hydroxylated m-HfO2(-111) with 2.3 terminal and 2.3 bridging OH groups per nm², band of the Ti-O stretch of O bonded to Hf and Ti (mixed with the bend of OH bonded to two Hf; one mode per cell) at the reacting site after the step O-H* + TiCl4 → O-TiCl3* + HCl, cell area 1.3 nm² by r2SCAN+rVV10 (remark: such values missed their lab check in r2SCAN+rVV10; the product may have lower forms) -> harmonic vibrational frequency 826 cm^-1, harmonic wavenumber after deuteration (H → D) 820 cm^-1
reaction Ti(N(CH3)2)2Cl2* → Ti(N(CH3)2)2Cl* + Cl* on Si-terminated C54-TiSi2(111) precovered with 3.7 N(CH3)2 per nm², surface cell area 1.36 nm² by harmonic transition-state theory on r2SCAN+rVV10//rev-vdW-DF2 (remark: the same calculation in rev-vdW-DF2 missed its lab check on clean surfaces' barriers; the saddle has no imaginary mode on a rigid slab; the surface itself rearranges; the layer rearranges into a higher form than its reference, and a lower one may exist; may be too fast, as any rise to the separated fragments isn't counted) -> log10 of the forward rate coefficient in s⁻¹ at 200 °C -9.5, log10 of the forward rate coefficient in s⁻¹ at 300 °C -6.0, log10 of the forward rate coefficient in s⁻¹ at 400 °C -3.6, log10 of the unblocked reaction probability per gas-surface encounter at 300 °C (no blocking by the layer) -19.3
amorphous multicomponent oxide with In, Ga and Zn cations in a mole ratio of 2:1:3, O atom (bonded to 3 In and 1 Zn; 3.17 Å from the defect) at an O vacancy (charge 0; the missing O was bonded to 1 In and 2 Zn; nearest metals Zn at 1.2 Å, In at 1.8 Å, Zn at 2.5 Å, Zn at 3.3 Å and Zn at 3.3 Å) by DFT (r2SCAN) (remark: such values missed their lab check; a learned potential made the glass) -> ¹⁷O C_Q -3.62 MHz, EFG asymmetry parameter η 0.47
amorphous In-Ga oxide (In:Ga = 1:5), O atom (bonded to 3 Ga; 2.43 Å from the defect) at an O vacancy holding one H (charge -1; as H on metal; the missing O was bonded to 1 In and 2 Ga; nearest metals Ga at 1.7 Å, In at 1.8 Å, Ga at 2.2 Å, Ga at 3.2 Å and Ga at 3.3 Å) by DFT (r2SCAN) (remark: such values missed their lab check; a learned potential made the glass; metals trap two of the electrons, and in HSE06 such forms are almost never as stable as charge +1) -> ¹⁷O C_Q 4.22 MHz, EFG asymmetry parameter η 0.46
AlN, B_Al-Ga_Al pair, charge +1, spin 1/2, about C1 symmetry, nucleus: Al with 4 N at 1.86 to 1.88 Å, 1.88 Å from the atom with the most spin, the higher in isotropic coupling's size of 2 such by PBEsol on HSE06 geometries (remark: the isotropic part lacks core polarization) -> isotropic hyperfine parameter a for ²⁷Al -24.0 MHz, axial part b of the aluminum-27 hyperfine interaction (A∥ = A_iso + 2b) 0.94 MHz
Zn-O bond cleavage in Zn(OH)(H2O)2-OSn(OH)3 (a cluster model for In, Ga, Zn or Sn oxides such as IGZO or ITO) by aqueous HCl, extra explicit H2O: 3, etchant: 1 mol/L, preassociated, pathway: metal binds incoming ligand first by r2SCAN-D4/SMD//B3LYP-D4 (remark: this method missed its lab check; the change with temperature is unreliable; the metal has fewer neighbors than in many solids, so may react far more easily than its film; the metal may hold too few waters; ωB97M-V's barriers on metals are below measured ones; forms with a further bridge, which can be much lower, were left out) -> base-10 logarithm of the per-bond Eyring rate in s⁻¹ at 80 °C and a pre-associated etchant concentration of 1 mol L⁻¹ 8.2
Pd2Si (#189), vacancy-mediated Ti diffusion, Pd-site species + V_Pd pair, chemical-potential range cut off by elemental precipitation or spontaneous vacancies, stability against other compounds not imposed by DFT (r2SCAN) (remark: this method missed its lab check; diffusion in real samples may be far faster) -> activation energy of diffusion with equilibrium vacancies, Pd-rich 2.83 eV, activation energy of diffusion with equilibrium vacancies, Si-rich 1.79 eV
a shorted capacitor of polar (Pca21) Hf0.5Zr0.5O2 (111) between Rh(111) electrodes, 6 cation planes thick, ordered alloy, fcc Rh strained to fit the film, abrupt single-domain model, polarization counted from cubic fluorite, with 1/2 O added and 1/2 H added for each outermost cation at its top interface, polarized toward the top interface by RPBE on r2SCAN+rVV10 geometries (remark: not checked against measurements) -> out-of-plane electric field E_z inside the film (negative if antiparallel to P) 2.5 MV/cm
Ge(100)-(2×1), with one OH and one H on each dimer, and every OH on the same side of the row, C atom (in C9H17N2Zr; bonded to H, 2 C and Zr; one of 5 alike) of the adsorbed product of the step O-H* + ZrCp(NMe2)3 → O-Zr(C5H5)(NMe2)2* + HNMe2, coverage 0.78 per nm² by r2SCAN+rVV10 (remark: the product may have lower forms) -> r(C-H) 1.08 Å, shortest C–C bond 1.41 Å, longest C–C bond 1.42 Å, r(C-Zr) 2.55 Å, vertical distance above the highest heavy atom of the adsorbate-free surface 3.6 Å
amorphous Ga2O3, Ga atom (with a share of the trapped electrons; neighbours O at 1.88, 1.97, 1.97 and 2.19 Å; nearest metal Ga at 2.41 Å; 3.28 Å from the defect) at interstitial H (charge -1; as a hydroxyl; nearest metals Ga at 2.4 Å, Ga at 2.5 Å, Ga at 2.7 Å, Ga at 3.3 Å and Ga at 3.3 Å) by HSE06 on r2SCAN geometries (remark: such values missed their lab check; a learned potential made the glass; metals trap two of the electrons; includes a lasting rearrangement of the glass) -> ⁷¹Ga quadrupole coupling C_Q (eQV_zz/h) -28.6 MHz, EFG asymmetry parameter η 0.37
solute Al at the coherent Ir(111)/Ru(0001) heterointerface, 1 solute per 0.77 nm², 1:1 surface unit cell match, twist angle 0°, Ru strain 0.5% and 0.5% by DFT (PBEsol) (remark: the same calculation in r2SCAN missed its lab check; an idealized interface, with no sites tried inside the Ru; the conductor would break within itself first) -> Rice-Wang change in work of separation per solute atom, solute on the Ru fracture surface (negative if embrittling) 0.70 eV
SiO2/4H-SiC(1-100) stack, O vacancy (charge +2; 0.3 Å into the amorphous SiO2 from the interface; nearest its centre are Si at 2.0 Å, Si at 2.7 Å and O at 2.7 Å) in a stack by PBEsol on HSE06 geometries (remark: atoms' shifts narrowly missed their lab check; one small model of the interface) -> initial-state Si 2p BE with the defect minus that without it, for one atom 2.0 Å from the defect center 1.54 eV, initial-state Si 2p BE with the defect minus that without it, for one atom 2.7 Å from the defect center 1.96 eV, initial-state O 1s BE with the defect minus that without it, for one atom 2.7 Å from the defect center 1.58 eV, initial-state C 1s BE with the defect minus that without it, for one atom 2.7 Å from the defect center 1.56 eV, mean defect-induced chemical shift of the carbon 1s binding energy (initial state, 2 atoms at 2.9 Å from the defect centre) 1.54 eV, initial-state O 1s BE with the defect minus that without it, for one atom 3.0 Å from the defect center 1.34 eV